Formula; Symmetry; Functional; γ_surf [J m-2]
rhombohedral Bi3O3S(01-12) surface; R-3; r2SCAN; 0.2